Simulation summary

Formula & Space group & System & Theory & Remark & Theoretical band-gap energy [eV] & measured \\
\hline
Zr$_3$PtS$_6$Se$_2$ & P3m1, trigonal & -4.5% biaxial strain in the (0001) plane, other dimensions held & rev-vdW-DF2 & - & 0.00 & - \\
Ta$_3$Ni$_4$ & I4/mmm, tetragonal & -1.6% biaxial strain in the (110) plane & GGA-PBEsol & - & 0.00 & - \\
CsMgIrCl$_6$ & P312, trigonal & - & HSEsol & - & 3.85 & - \\
SrRh2SiGe & Fmm2 & I4mm order & r²SCAN & - & 0.00 & - \\
TiCr$_2$NbO$_8$ & C222, orthorhombic & at 4.5 GPa & r²SCAN & - & 0.00 & - \\
γ-MnO$_2$ & C2/m, monoclinic & - & HISS & not the ground state & 3.11 & MnO2 (β, P42/mnm): band gap 0.26 eV \\
CdHfF$_6$ & P3, trigonal & - & r²SCAN & - & 4.37 & - \\
Cu$_2$HgSnSeTe$_3$ & Cm, monoclinic & - & HSE & doubtful & 0.32 & - \\
La$_4$Ni$_8$AgHgSb$_6$ & I-42m, tetragonal & - & BEEF-vdW & - & 0.00 & - \\
Be$_2$CuScTe$_4$ & I-42m, tetragonal & - & DD-r2SCANH & - & 1.95 & - \\
VTaNbN$_3$ & P3m1, trigonal & at 6 GPa & r²SCAN & - & 0.00 & - \\
AuCu & Pm-3m, cubic & - & AM05 & - & 0.00 & - \\